First-principles data

Within r2SCAN+rVV10, Br6HgNbTl (P-31c, #163) is found to have a number of electrons in occupied 4p states per Br atom of 5.3 and a VBM-referenced center of mass of the occupied Br 4p partial DOS of -3.23 eV.

Ag2Ca3In (Cmmm, #65) was studied in DFT (r2SCAN), where its ρ × λ (worst axis) equals 23.7 ×10⁻¹⁶ Ω m².